Simulation summary

Compound  Symmetry  Functional  Result
tetragonal YZn₂Al₂  I4/mmm  r2SCAN  atomic volume 18 Å³ per atom
monoclinic C₁₂H₁₉NO₇  P2₁  r²SCAN+rVV10  2p-projected electron count per N site in the occupied bands 3.8; VBM-referenced center of mass of the occupied N 2p partial DOS -5.45 eV
trigonal CsBiCr₂O₈  P3̄  r2SCAN  electron effective mass m* 2.90 m0
rhombohedral Li₃Ce₃InS₈  R3̄m  HSE06  largest magnitude of the magnetisation integrated over one Ce-centred atomic sphere 0.98 Bohr magnetons
orthorhombic LiBr·H₂O  Cmcm  r2SCAN  C44 16.4 GPa; C55 15.9 GPa; C66 11.6 GPa
triclinic C₁₆H₂₆N₂O₇  P1  HSE06  computed smallest direct gap 5.42 eV; computed E_gap with SO coupling 5.39 eV
orthorhombic MoCo₂Zn₂  Cmmm  r2SCAN  Vzz at the Mo nucleus 2.05 ×10²¹ V/m²; (Vxx − Vyy)/Vzz at the Mo site 0.42; absolute value of the nuclear quadrupole coupling constant of molybdenum 1.09 MHz; position of the highest-frequency peak in the molybdenum NQR spectrum 0.317 MHz; Vzz at the Co nucleus 2.35 ×10²¹ V/m²; (Vxx − Vyy)/Vzz at the Co site 0.14
orthorhombic La₂Ni₉Al₁₆  Immm  r2SCAN  nearest-neighbour bond length d(Ni–Al) 2.35 Å; nearest-neighbour bond length d(La–Ni) 3.18 Å
orthorhombic CsV₂O₄(IO₃)₃  Ima2  r2SCAN  me* (DOS) 7.8 m0; effective density of states at the conduction band edge at room temperature 5.5e+20 cm^-3; energy difference between the first and second conduction bands 0.00 eV; hole effective mass mh* 1.5 m0; density of states effective mass of holes 3.8 m0; effective density of states in the valence band at room temperature 1.8e+20 cm^-3
tetragonal CaY₂Pd  P4/mmm  r2SCAN  4d-projected electron count per Y site in the occupied bands 2.0; occupied Y 4d band centre relative to EF -1.65 eV; 4d-projected electron count per Pd site in the occupied bands 9.3; occupied Pd 4d band centre relative to EF -3.55 eV
trigonal Cs₂NaFeH₆  P3̄m1  r2SCAN  E above hull 1 meV per atom; E_coh per atom 2.32 eV/atom; density 3.13 g/cm^3
rhombohedral HfZr₃C₃N  R3m  r2SCAN  5d-projected electron count per Hf site in the occupied bands 2.8; occupied Hf 5d band centre relative to EF -4.03 eV; 4d-projected electron count per Zr site in the occupied bands 2.6; occupied Zr 4d band centre relative to EF -3.84 eV; 2p-projected electron count per C site in the occupied bands 3.3; occupied C 2p band centre relative to EF -3.19 eV
orthorhombic RbBeF₃  P2₁2₁2₁  r2SCAN  average Bader charge of Rb 0.92 e; average Bader charge of Be 1.78 e; average Bader charge of F -0.90 e
triclinic RbMnSn₂Cl₈  P1̄  r²SCAN+U+rVV10  electron effective mass along an axis tilted 8 degrees from [11̄1] 0.88 m0; electron effective mass along an axis tilted 26 degrees from [110] 1.8 m0
monoclinic PbPaVO₅  C2/c  HSE06  computed band gap Eg 2.0 eV
orthorhombic Sc₂Zn₃Ga₃  Pmmm  r2SCAN  atomic volume 16 Å³ per atom
Zr2Fe2Ge2C  C2/m  r2SCAN  C11 291 GPa; C12 113 GPa; C13 68.2 GPa; C22 250 GPa; C23 133 GPa; C33 236 GPa
orthorhombic CaFeN₃  Pmma  r2SCAN  Vzz at the Fe nucleus 9.59 ×10²¹ V/m²; (Vxx − Vyy)/Vzz at the Fe site 0.81
monoclinic Y₃Pt₃Ga₈  C2/m  r2SCAN  Im ε_inter at ħω = 0.5 eV 60; Im ε_inter at ħω = 0.75 eV 46; Im ε_inter at ħω = 1 eV 37; Im ε_inter at ħω = 1.25 eV 33; Im ε_inter at ħω = 1.5 eV 32; Im ε_inter at ħω = 2 eV 24
orthorhombic Ca₃Ag₄Si₄  Immm  r2SCAN  modulus of elasticity in shear 30.8 GPa; modulus of elasticity in tension 80.4 GPa; Poisson's ratio 0.31; density 4.80 g/cm^3; incompressibility K 66.0 GPa; universal anisotropy index (5G_V/GR + KV/KR − 6) 0.46
orthorhombic Ba₄GaSb  Pnma  r2SCAN  total DOS at the Fermi energy calculated with SOC 0.10 per eV per atom
trigonal Sr₂H₃I  P3̄m1  r2SCAN  absolute value of the nuclear quadrupole coupling constant of iodine 174 MHz; position of the highest-frequency peak in the iodine NQR spectrum 52.1 MHz
monoclinic Rb₃Y₂PaS₆  C2/m  r²SCAN+rVV10  DOS(EF) 0.50 per eV per atom
rhombohedral Na₂PbSnF₆  R3  r2SCAN  Vzz at the Pb nucleus -27.1 ×10²¹ V/m²; (Vxx − Vyy)/Vzz at the Pb site 0.00; Vzz at the Sn nucleus -22.4 ×10²¹ V/m²; (Vxx − Vyy)/Vzz at the Sn site 0.00